First-principles data

hexagonal Rh6Sn3B2Bi2 (P-62m), Mössbauer signal from 119Sn nuclei by DFT (r2SCAN) -> Sn Mössbauer isomer shift with respect to CaSnO3 or SnO2 1.73 mm/s, ΔE_Q(Sn) 1.42 mm/s, electric field gradient (EFG) V_zz at tin nuclei -15.1 ×10²¹ V/m², asymmetry parameter η of the Sn EFG tensor 0.94
rhombohedral Sc2Rh2Zn15 (R-3m) by DFT (r2SCAN) -> λ at the reflectance dip 480 nm, reflectivity at the dip wavelength 50 %
rhombohedral sodium orthotellurate (Na6TeO6) (R-3) by DFT (r2SCAN) -> in-plane (ab) hole effective mass 14 m₀, effective mass of holes in the c direction 23 m₀
monoclinic CsRbGeOSeS (C2/m) by r²SCAN+rVV10 -> formation energy per atom -1.40 eV atom⁻¹
CaRuGe3 (I4mm) by DFT (r2SCAN) -> reflectivity for light of wavelength 450 nm 48 %, reflectivity for light of wavelength 550 nm 55 %, reflectivity for light of wavelength 633 nm 60 %, reflectivity for light of wavelength 650 nm 62 %
orthorhombic KCd2Cl5 (Cmcm) by r²SCAN+rVV10 -> average volume per atom 25.7 Å³ per atom
tetragonal CaBi2Sb (P4/mmm) by r²SCAN+rVV10 -> interband ε_2 at 3 eV 8.2, interband ε_2 at 5 eV 5.2
monoclinic Ni3Bi2S2 (C2/m) by DFT (r2SCAN) -> plasma energy 3.74 eV, Fermi-surface rms average of v_F 5.86 ×10⁵ m/s, interconnect figure of merit ρλ 21.9 ×10⁻¹⁶ Ω m², smallest principal plasma frequency 3.11 eV, Drude plasma energy (maximum over directions) 4.15 eV, electrical resistivity times electron mean free path (ρ·λ) for transport along the best axis 17.2 ×10⁻¹⁶ Ω m²
orthorhombic BaLaIn6 (Pmm2) by DFT (r2SCAN) -> ρλ along the worst axis 44.4 ×10⁻¹⁶ Ω m²
CaPd2In2 (P21/m) by DFT (r2SCAN) -> ρλ along the worst axis 25.9 ×10⁻¹⁶ Ω m²
orthorhombic Y5Fe2Ag2 (Cmce) by DFT (r2SCAN) -> ⟨q_Bader⟩(Y) 1.41 e, ⟨q_Bader⟩(Fe) -1.86 e, ⟨q_Bader⟩(Ag) -1.67 e
CsSrAsCl6 (P312) by r²SCAN+rVV10 -> electric field gradient (EFG) V_zz at chlorine nuclei 13.0 ×10²¹ V/m², asymmetry parameter η of the Cl EFG tensor 0.22, Cl quadrupolar coupling constant C_Q (absolute value) 25.7 MHz, maximum chlorine nuclear quadrupole resonance (NQR) frequency 13.0 MHz